Simulation summary

ωB97X-D3(BJ) run on gaseous Rh(acac)(chd), name: (acetylacetonato)(1,3-cyclohexadiene)rhodium finished: Hirshfeld charge on the Rh atom = 0.33 e, Hirshfeld charge on the acetylacetonato ligand = -0.29 e, Hirshfeld charge on the 1,3-cyclohexadiene ligand = -0.04 e
ωB97X-D3(BJ) run on gaseous RhBr2, name: rhodium dibromide finished: Hirshfeld charge on the Rh atom = 0.44 e, Hirshfeld charge on each Br atom = -0.22 e, Hirshfeld spin population on the Rh atom = 2.38, Hirshfeld spin population on each Br atom = 0.31
ωB97X-D3(BJ) run on gaseous Rh(hfac)(C2H4), name: (ethylene)(hexafluoroacetylacetonato)rhodium finished: Hirshfeld charge on the Rh atom = 0.35 e, Hirshfeld charge on the hexafluoroacetylacetonato ligand = -0.30 e, Hirshfeld charge on the ethylene ligand = -0.06 e